Computed values

rev-vdW-DF2 run on ordered TaTe0.5Se1.5 [R3m, No. 160] finished: mass density = 8.73 g cm⁻³, formation energy with respect to competing phases = 20 meV/atom, DOS(EF) = 0.97 per eV per atom
r2SCAN+U run on nickel metaborate [C2, No. 5] finished: mass density = 4.18 g cm⁻³, formation energy with respect to competing phases = 47 meV/atom
DFT (r2SCAN) run on CaNiC2N2 [R-3m, No. 166] finished: mass density = 2.58 g cm⁻³, formation energy with respect to competing phases = 410 meV/atom, cohesive energy of the solid = 5.53 eV/atom, DOS(EF) = 0.08 per eV per atom
DFT (r2SCAN) run on PdRhAs [P4/nmm, No. 129] finished: mass density = 10.12 g cm⁻³, formation energy with respect to competing phases = -32 meV/atom, cohesive energy of the solid = 4.63 eV/atom, DOS(EF) = 0.14 per eV per atom
DFT (r2SCAN) run on Mg2Y3N4Cl [R-3m, No. 166] finished: mass density = 4.38 g cm⁻³, formation energy with respect to competing phases = 54 meV/atom, cohesive energy of the solid = 5.30 eV/atom
DFT (r2SCAN) run on lutetium tantalate [P2_1/c, No. 14], spin-unpolarized finished: mass density = 10.32 g cm⁻³, cohesive energy of the solid = 7.41 eV/atom [experiment: LuTaO4 (phase not stated): density 9.75 g/cm³]
r2SCAN+rVV10 run on Ca6Sb3As [R-3c] finished: mass density = 3.66 g cm⁻³, formation energy with respect to competing phases = 57 meV/atom, cohesive energy of the solid = 3.68 eV/atom
DFT (r2SCAN) run on CuAu-ordered In0.5Ga0.5Sb finished: mass density = 5.56 g cm⁻³, formation energy with respect to competing phases = 18 meV/atom, cohesive energy of the solid = 2.81 eV/atom, DOS(EF) = 0.00 per eV per atom
DFT (r2SCAN) run on cubic rubidium hexafluorogermanate [Fm-3m, No. 225] finished: mass density = 3.86 g cm⁻³, formation energy with respect to competing phases = -61 meV/atom, cohesive energy of the solid = 4.18 eV/atom
DFT (r2SCAN) run on CuPdMg [Pnma, No. 62] finished: mass density = 7.44 g cm⁻³, formation energy with respect to competing phases = 110 meV/atom, cohesive energy of the solid = 3.60 eV/atom, DOS(EF) = 0.31 per eV per atom
DFT-PBE run on FeMnAs [P-62m, No. 189] finished: mass density = 7.90 g cm⁻³, formation energy with respect to competing phases = -16 meV/atom, cohesive energy of the solid = 4.11 eV/atom, DOS(EF) = 0.37 per eV per atom
DFT (r2SCAN) run on SrMn2NiP2 [P-3m1] finished: mass density = 5.27 g cm⁻³, cohesive energy of the solid = 3.96 eV/atom, DOS(EF) = 0.50 per eV per atom
DFT (r2SCAN) run on Ho3Os [Pnma] finished: mass density = 11.00 g cm⁻³, DOS(EF) = 0.59 per eV per atom
DFT-PBE run on ScLaAs2 [R-3m, No. 166] finished: mass density = 5.55 g cm⁻³, formation energy with respect to competing phases = 47 meV/atom, cohesive energy of the solid = 5.00 eV/atom, DOS(EF) = 0.128 per eV per atom
DFT (r2SCAN) run on MnHg [P4/mmm] finished: mass density = 11.62 g cm⁻³, formation energy with respect to competing phases = 41 meV/atom, cohesive energy of the solid = 1.80 eV/atom, DOS(EF) = 0.46 per eV per atom
DFT-PBE run on K4As2O7 [P1, No. 1] finished: mass density = 2.94 g cm⁻³, formation energy with respect to competing phases = 15 meV/atom, cohesive energy of the solid = 4.07 eV/atom
DFT (r2SCAN) run on LiSi2BN4 [Pc, No. 7] finished: mass density = 3.23 g cm⁻³, cohesive energy of the solid = 5.69 eV/atom
DFT (r2SCAN) run on Ga4Zn2Ba3 [P-62m, No. 189] finished: mass density = 5.28 g cm⁻³, formation energy with respect to competing phases = 28 meV/atom, cohesive energy of the solid = 2.71 eV/atom, DOS(EF) = 0.42 per eV per atom
DFT (r2SCAN) run on ThNi4Be5Si4 [I4/mcm] finished: mass density = 6.46 g cm⁻³, cohesive energy of the solid = 4.94 eV/atom, DOS(EF) = 0.261 per eV per atom
DFT-PBE run on BePt2Pr [P6_222, No. 180], spin-unpolarized finished: mass density = 12.11 g cm⁻³, DOS(EF) = 0.58 per eV per atom
DFT (r2SCAN) run on columbite-type cadmium metaniobate finished: mass density = 5.84 g cm⁻³, formation energy with respect to competing phases = -46 meV/atom, cohesive energy of the solid = 6.05 eV/atom [experiment: density 5.93 g/cm³ (single crystal, 290 K)]
DFT (r2SCAN) run on TlOF [Pbcm] finished: mass density = 9.49 g cm⁻³, formation energy with respect to competing phases = 46 meV/atom, cohesive energy of the solid = 3.28 eV/atom [experiment: TlOF (cubic, I213): density 9.9 g/cm³]
r2SCAN+U run on potassium diuranate [Amm2, No. 38], spin-unpolarized finished: mass density = 5.80 g cm⁻³
DFT (r2SCAN) run on SrEuSn2O6 [Cmmm] finished: mass density = 7.11 g cm⁻³, formation energy with respect to competing phases = 46 meV/atom, cohesive energy of the solid = 5.20 eV/atom, DOS(EF) = 0.34 per eV per atom